half-Heusler TiFeSb by r2SCAN -> atomic volume 18.0 A^3/atom
RbNiO₂ in C2/m by r²SCAN+U -> calculated density 3.77 g cm⁻³, formation energy ΔE_cp relative to the most competing phases 2 meV per atom
KTiON in Pca21 by r²SCANh -> magnetic moment per atom 0.00 Bohr magnetons per atom
Nb₅Ge₂P in I4/mcm, face: (0 0 1) by r2SCAN -> mean surface energy of the equilibrium morphology 1.93 J/m2, proportion of the equilibrium particle surface occupied by the dominant facet type 28 %, flatness of the Wulff construction 1.14, elongation of the Wulff shape 1, Wulff shape sphericity Ψ 0.96, energy of formation for a particle 5 nanometres in size -0.394 eV atom⁻¹
CuMgHgAlTe₄ in I4̄ by HSE06 -> calculated band gap E_g 1.67 eV
rutile CrO2 in P42/mnm by r2SCAN -> magnetic moment per atom 0.67 Bohr magnetons per atom; vs measured: saturation moment per atom 0.667 μB (rutile)
quartz (SiO₂) in P3₁21, H at an interstitial site by derived from HSE06, and from the study of a defect (r²SCAN, against HSE06's band edges) -> E_form(H⁺) at the H donor level 3.05 eV
LiAgZnGeS₄ in Pc by HSE06 -> atomic volume 20.9 A^3/atom